Computed values

a free-standing (-101) film of 8 cation layers cut from monoclinic (P21/c) Hf0.5Zr0.5O2 (Hf and Zr in alternate planes, at +3% biaxial strain, bare) was studied in one-shot HSE06 on r2SCAN+rVV10 orbitals and geometries (remark: not checked against measurements; the k-mesh can miss a band edge), where its electron affinity (from the bulk band edge, mean of both faces) equals 1.73 eV.
Within rev-vdW-DF2, surface-bound CH$_{3}$C on the mixed Ru/Si-terminated (110) plane of RuSi with the CsCl crystal structure (surface cell area 0.97 nm²) is found to have a work function (9.3 per nm²) of 3.81 eV, a mean Bader charge per adsorbate (9.3 per nm²) of -1.21 e, a work function (10.3 per nm²) of 3.43 eV and a mean Bader charge per adsorbate (10.3 per nm²) of -1.02 e.